formula; space group; functional; magnetic moment [μB per atom]
Li2CdCl4; Pc; r2SCAN+rVV10; 0.00
TiNi2Be3; P6/mmm; r2SCAN; 0.07
GaCrWO6; P4_2nm; r2SCAN+U; 0.00
K2CoGeO4; I-4; r2SCAN+U; 0.38
LiPdPtAs; P4/nmm; PBE; 0.00
PbMnO3; P6_3/mmc; PBE; 0.00
Li2HfS3; Immm; rev-vdW-DF2; 0.00
KCoP; P4/nmm; r2SCAN+rVV10; 0.00
AlPaO4; I4_1/amd; r2SCAN; 0.00
FeOCl-type ZrNI; -; vdW-DF-cx; 0.00
Li2LaGe; Fm-3m; r2SCAN; 0.00
Na2Co2O5; Ccc2; r2SCAN+U; 0.00